Simulation summary

Calculations on interstitial gallium (Ga$_\text{i}$) diffusion in bixbyite In$_{2}$O$_{3}$ (Ia-3, no. 206) (path: the lowest for long-range travel, charge +3) with r2SCAN (remark: a rival form or path lies close; not checked against measurements) yield an activation volume for migration (positive when the barrier increases with pressure) of -3.6 Å³, a minimum ∂E$_{m}$/∂ε$_{biax}$ over orientations, (001) plane, tensile strain positive of -34 meV/%, a dE_m/dε for in-plane biaxial strain, (001) plane (ε > 0 in tension, max. over orientations) of 87 meV/%, a min. dE_m/dε over orientations (uniaxial stress ∥ [110], tensile ε > 0) of -56 meV/% and a max. dE_m/dε over orientations (uniaxial stress ∥ [110], tensile ε > 0) of 103 meV/%.